## monoclinic La₂MnFeO₆ [#14]
r²SCAN+U results
formation enthalpy: -2.91 eV atom⁻¹

## cubic MgPtCd₄ [#216]
r2SCAN results
formation enthalpy: -0.01 eV atom⁻¹

## cubic lithium [#225]
r2SCAN results
formation enthalpy: 0.00 eV atom⁻¹

## orthorhombic Rb₂InGaH₄ [#51]
r2SCAN results
formation enthalpy: -0.26 eV atom⁻¹

## hexagonal Pd₆Sn₂As [#189]
r2SCAN results
formation enthalpy: -0.50 eV atom⁻¹

## orthorhombic CsSrTaO₄ [#19]
r2SCAN results
formation enthalpy: -2.91 eV atom⁻¹

## K4AuTlSn3 [Cc]
PBE results
formation enthalpy: -0.31 eV atom⁻¹

## Cs2Zn3Se4 [Ibam]
r²SCAN+rVV10 results
formation enthalpy: -1.11 eV atom⁻¹

## rhombohedral GeAs₂Te₄ [#160]
vdW-DF3-opt2 results
formation enthalpy: -0.03 eV atom⁻¹

## pyrite-type titanium dioxide [#205]
r2SCAN results
formation enthalpy: -3.10 eV atom⁻¹
expt.: TiO2 (phase not stated): formation enthalpy = -944.7 kJ/mol (298 K)

## tetragonal Sr₂Mn₂NiSb₄ [#99]
PBE results
formation enthalpy: -0.47 eV atom⁻¹

## Na3Mn2NiP3 [Pmmn]
r2SCAN results
formation enthalpy: -0.61 eV atom⁻¹

## CsLuSnS4 [P21]
r²SCAN+rVV10 results
formation enthalpy: -1.41 eV atom⁻¹

## tetragonal La₂HgO₂S₂ [#137]
HSE06 results
formation enthalpy: -2.42 eV atom⁻¹

## Tl3NiF5 [Pmm2]
r²SCAN+U results
formation enthalpy: -2.05 eV atom⁻¹

## monoclinic Sb₃O₆TeCl [#8]
r²SCAN+D3 results
formation enthalpy: -1.29 eV atom⁻¹

## hexagonal LaAuAl [#194]
r2SCAN results
formation enthalpy: -0.79 eV atom⁻¹

## tetragonal Fe₂VO₅ [#91]
r²SCAN+U results
formation enthalpy: -1.93 eV atom⁻¹

## BaMo₆S₈ Chevrel phase
PBEsol results
formation enthalpy: -0.99 eV atom⁻¹

## Lu2Re2Si2C [C2/m]
r2SCAN results
formation enthalpy: -0.65 eV atom⁻¹

## orthorhombic K₂ZnP₂ [#36]
r2SCAN results
formation enthalpy: -0.52 eV atom⁻¹

## rhombohedral ScAl₃O₆ [#155]
r2SCAN results
formation enthalpy: -3.39 eV atom⁻¹

## cubic CaVF₆ [#225]
r²SCAN+U results
formation enthalpy: -3.49 eV atom⁻¹

## monoclinic CsCuF₅ [#12]
r2SCAN results
formation enthalpy: -1.89 eV atom⁻¹